Computed values

TiAuZnAl (#10) by PET-OMAD-S (machine-learned potential) → volume 15.3 Å³/atom
HfPt₂Cu (#59), (100) surface plane, film 9.1 angstroms in thickness by GGA-PBEsol → work function 4.91 eV
SnPtSe₄ (#12), ultrathin sheet, number of layers: 3 by HSE → theoretical band gap 1.21 eV
Hf₂Zr₃MoN₆ (#157), neutral antisite molybdenum on the hafnium sublattice, 36 atoms per supercell by v2-sregTM → density of states within about 0.4 eV of the Fermi level 0.381 states/eV per atom
NiCu₅Al₆ (#65), (010) surface plane, film 12.3 angstroms in thickness by HSE → theoretical band gap 0.00 eV
CdZn7O8 (Pmm2), neutral O vacancy (site 2 of 5), 32-atom cell by GW (G0W0 from HSE06) → theoretical widest gap near the Fermi level 2.273 eV, theoretical gap between filled and empty levels 2.273 eV
InGaAl₃Sb₅ (#8), (010) surface plane, film 8.8 angstroms in thickness by BEEF-vdW → electron affinity 4.11 eV
Ni₃AuSb₈ (#148), (0001) surface plane, film 3.6 angstroms in thickness by PET-OMat-S (machine-learned potential) → surface energy 0.45 J/m2